[r2SCAN+rVV10] amorphous Al2SiO5, reaction Si-O + H2O → Si-OH + H-O of one molecule with one Si-O bond, at one 1.61 Å bond picked as typical, with the attacked Si bonded to 4 O, and the leaving O to 2 Si at an angle of 144° to the bond (remark: not checked against measurements; a learned potential made the glass; other bonds change too; the search is unsure in glasses with a metal): insertion energy of the intact molecule from the gas phase to a site beside the bond in the empty glass = -1.44 eV
[r2SCAN+rVV10] amorphous SiBCN with 8% H (modelled as Si28B24N54C8H10), reaction B-N + H2O → B-OH + H-N of one molecule with one B-N bond, at one 1.51 Å bond picked as typical, with the attacked B bonded to 2 N and 1 C, and the leaving N to 1 B and 2 Si at angles of 124° and 140° to the bond (remark: not checked against measurements; the glass is a bond-switching model; this glass's gap and easiest reactions may be those of defects): insertion energy of the intact molecule from the gas phase to a site beside the bond in the empty glass = -0.57 eV